RPBE-D3//r2SCAN+rVV10 predicts that GeCl4 adsorbed on α-quartz SiO2(0001) with 9.7 geminal silanols per nm² (coverage 0.70 per nm², intact) (remark: the same calculation in r2SCAN+rVV10 missed its lab check) has an electronic adsorption energy ΔE_ads, exothermic negative of -0.34 eV.